According to r²SCAN, an O atom (bonded to 2 In and 1 Ga; 3.92 Å from the defect) at interstitial H (charge -1; as H on metal; nearest metals Zn at 1.7 Å, In at 2.0 Å, Ga at 2.4 Å, Zn at 3.0 Å and Ga at 3.1 Å) in InGaZnO4 quenched into the amorphous state at 3 K ps⁻¹ (remark: not checked against measurements; a learned potential made the glass; usually not the lowest form at this charge; without the cell's charged background, about 0.2 eV higher per unit of positive charge; with the core hole its sign may differ) has an initial-state O 1s binding energy relative to the average for oxygen in the defect-free film of -0.08 eV and a ΔEB(O 1s, initial state) with respect to the same site in the defect-free cell of -0.20 eV.

At the r2SCAN+rVV10 level, a Cl atom (bonded to Ta; Cl-Ta 2.32 Å; one of 4 alike) of intact adsorbed TaCl5 on α-cristobalite SiO2(101) slab terminated by 2.4 Me3SiO and 2.4 OH groups per nm² of surface (0.61 nm⁻² coverage) (remark: one of several forms of this termination) shows a height along the surface normal, measured from the adsorbate-free slab's topmost heavy atom of -1.5 Å.